Simulation summary

[GGA-PBEsol] Al3GaS2Se4 (Cm): B0 = 28 GPa